First-principles data

Formula; Space group; System; Functional; Remark; Result
bare Co(0001) versus amorphous SiO2 with 4.1 OH per nm²; -; "initial uptake of tricarbonyl(trimethylenemethane)ruthenium after the inhibitor (dimethylamino)trimethylsilane (100 Pa; a full layer wherever it stays), precursor at 10 Pa"; transition-state theory on r²SCAN+rVV10 (no better than guessing on published processes); "this method missed its lab check on sticking probabilities; first steps on ideal surfaces, not a film's selectivity; one patch of a glass that a learned potential made; the limits are for a further step that takes 1 s or no time; the reference surface relaxed to a lower form; the slab has a lower form; this approach missed its lab check on selectivity; uptake on Co(0001) is rough; uptake on SiO2 is rough"; "lower estimate of log10 of the relative uptake rate, Co(0001) vs. SiO2, at T = 150 °C 31.0; lower estimate of log10 of the relative uptake rate, Co(0001) vs. SiO2, at T = 250 °C 25.0; upper limit of log10 of the uptake rate on Co(0001) over that on SiO2 at 150 °C 34.6; upper limit of log10 of the uptake rate on Co(0001) over that on SiO2 at 250 °C 29.9"
atomic Br adsorbed on Si-terminated HfSi(210) (axes b < c < a); -; -; rev-vdW-DF2; this method missed its lab check on binding energies; "adsorption Gibbs free energy ΔG_ads(T, p) at T = 200 °C and p = 10 Pa, harmonic approximation -2.54 eV; adsorption Gibbs free energy ΔG_ads(T, p) at T = 300 °C and p = 10 Pa, harmonic approximation -2.34 eV; adsorption Gibbs free energy ΔG_ads(T, p) at T = 400 °C and p = 10 Pa, harmonic approximation -2.14 eV"
freestanding ZrO2 membrane with (001) faces and 6 cation layers, derived from the tetragonal P42/nmc polymorph; -; indices for (a, b, c) = (3.6, 3.6, 5.2) Å, substitutional NH on O sites, 2 per 26 Å² on each side; r²SCAN+rVV10; not checked against measurements; "surface stress f_xx (x along the 5.08 Å cell edge, tensile > 0) -1.51 N/m; surface stress in the in-plane direction orthogonal to the 5.08 Å edge of the surface cell (positive values tensile) -1.41 N/m; absolute value of the shear surface stress τ_xy with x parallel to the 5.08 Å lattice vector 4.68 N/m"
amorphous InGaZnO_x (In/Ga/Zn molar ratio 3/1/2); -; "O atom (bonded to 2 In and 1 Ga; 3.04 Å from the defect) at an O vacancy holding one H (charge -1; as H on metal; the missing O was bonded to 4 In; nearest metals In at 1.9 Å, In at 2.0 Å, In at 2.3 Å, In at 2.3 Å and Ga at 3.5 Å)"; r2SCAN meta-GGA; "such values missed their lab check; a learned potential made the glass; metals trap two of the electrons, and in HSE06 such forms are almost never as stable as charge +1"; "C_Q(¹⁷O) 4.32 MHz; quadrupolar asymmetry 0.31"
Cu substituting for Al at the coincidence interface of Al-terminated θ-CuAl2(001) with Ti(0001); -; one antisite atom per 1.08 nm², matched at 3:15 surface cells, rotated by 15°, Ti strained by 0.1% and -3.6%; RPBE; "the same calculation in r2SCAN missed its lab check; an idealized interface, with no sites tried inside the Ti; the partner has distorted; the interface was relaxed in a higher electronic state; the conductor would break within itself first"; Rice–Wang ΔW per antisite atom segregated to the CuAl2 fracture surface (negative if embrittling) 0.07 eV
interstitial F in amorphous InGaZnO4 of low density (4.75 g/cm³); -; at a site where it rests at charge -1 as a fluoride ion, with F bonded to In at 2.14 Å, In at 2.22 Å, Ga at 2.34 Å, Fermi level at the conduction band minimum, against ½F2; HISS; "a learned potential made the glass; not checked against measurements; one site in one model"; charged-state formation energy (q = -1) -4.54 eV
H loss from SiHCl3* to give SiCl3* and H* on the Si-terminated (112) facet of tetragonal-phase MoSi2 already carrying 16.9 F adatoms per nm²; -; in-plane cell area 1.24 nm²; harmonic transition-state theory on RPBE//rev-vdW-DF2; "the surface itself rearranges; the layer rearranges into a higher form than its reference, and a lower one may exist; may include a further rebuilding of the surface; further bonds break past the saddle; the reactant is unbound in this method, so this means little"; "log10(k_f/s⁻¹) at 200 °C -31.8; log10(k_f/s⁻¹) at 300 °C -24.1; log10(k_f/s⁻¹) at 400 °C -18.7"
amorphous HfO2 surface bearing 6.7 OH groups per nm²; -; inhibitor layer of benzenethiol (bound by PhSH + OH* → C6H5S* + H2O), A = 1.19 nm² per cell; r²SCAN+rVV10; "this method missed its lab check on layers' densities and losses; one patch of a glass that a learned potential made; the full layer is unfavourable at 200 °C and 100 Pa"; areal density at saturation (limit: no sites left, or further molecules bound more than 0.7 eV less strongly than the first) 4.2 molecules per nm²
a free-standing (011) film of 8 cation layers cut from polar orthorhombic (Pca21) Hf0.5Zr0.5O2; -; polar axis c, Hf and Zr in alternate planes, 1×2 cell, with 3 × (OH⁻ added on the positive face and H⁺ added on the negative face) per 75 Å² cell; r²SCAN+rVV10; "not checked against measurements; it may have no barrier to the lower form; only metastable"; "cation Bader charge averaged over cation layer 1 (layer 1 at the positive polar face) 2.61 e; cation Bader charge averaged over cation layer 2 (layer 1 at the positive polar face) 2.66 e; cation Bader charge averaged over cation layer 3 (layer 1 at the positive polar face) 2.66 e; cation Bader charge averaged over cation layer 4 (layer 1 at the positive polar face) 2.67 e; cation Bader charge averaged over cation layer 5 (layer 1 at the positive polar face) 2.67 e; cation Bader charge averaged over cation layer 6 (layer 1 at the positive polar face) 2.66 e"
bilayer of H-MoSTe (Te-Mo-S from the bottom) on WSe2 with its upper layer shifted 1/6 of the cell's long diagonal from AbA AbA stacking; -; sites lettered from the bottom, anions in capitals, strained to a common lattice, AbA BcB is at 1/3; r²SCAN+rVV10; not checked against measurements; "relative energy with respect to AbA BcB stacking 37.62 meV per unit cell; interlayer separation measured between the facing planes of atoms 3.822 Å; ΔV (top vacuum − bottom vacuum) -1468.3 mV"
Zr3AlN; Cmcm; r2SCAN structure, axes a < c < b; r²SCAN with spin–orbit coupling; -; ballistic conductance per unit area across the (111) plane 0.654 ×10¹⁵ S/m²
the gas-phase reaction BCl2(OEt) → BCl2(OH) + C2H4; -; -; PBE0-D3(BJ); not checked against measurements; "ΔH^‡(298 K), single step 246.3 kJ/mol; ΔS‡ (298 K, 1 bar), one step 9 J/(mol K)"
bare Ru(0001); -; "reaction Ru(EtCp)2 → C14H17Ru* + H* (by C-H scission; Ru(EtCp)2 = bis(ethylcyclopentadienyl)ruthenium) at a full inhibitor layer of butylamine (bound by BuNH2 → C4H10N* + ½ H2; 2.5 per nm²), 1.57 nm² cell, gas at 10 Pa"; transition-state theory on optB88-vdW//r²SCAN+rVV10; "not checked against measurements; an unconfirmed saddle; assumes that the H is carried off; with estimated vibrations"; "log10 of the net turnover frequency in s⁻¹ at 150 °C, neglecting competing reactions -1.8; log10 of the net turnover frequency in s⁻¹ at 250 °C, neglecting competing reactions -1.8; log10 of the net turnover frequency in s⁻¹ at 350 °C, neglecting competing reactions -1.7"
the aqueous equilibrium [B(OH)4]⁻ + C2H4O2 ⇌ [B(C2H3O2)(OH)3]⁻ + H2O; -; ligand, in any protonation state: acetate; ωB97M-V/C-PCM//B3LYP-D4 with no outer waters; not checked against measurements, and ωB97M-V/SMD's mean absolute error on binding constants is 8.1 log units; base-10 logarithm of the equilibrium constant at 25 °C 4.0
bulk θ (C2/m) Al2O3; -; -; PBEsol on r²SCAN+rVV10 geometries; not checked against measurements; energy relative to the bulk α (corundum, R-3c) phase 94.7 meV per cation
CF3CHCHC(CF3)O adsorbed on the Al-terminated θ-CuAl2(001) surface; -; -; rev-vdW-DF2; this method missed its lab check on binding energies; "adsorption Gibbs free energy ΔG_ads(T, p) at T = 200 °C and p = 10 Pa, harmonic approximation -1.75 eV; adsorption Gibbs free energy ΔG_ads(T, p) at T = 300 °C and p = 10 Pa, harmonic approximation -1.43 eV; adsorption Gibbs free energy ΔG_ads(T, p) at T = 400 °C and p = 10 Pa, harmonic approximation -1.11 eV"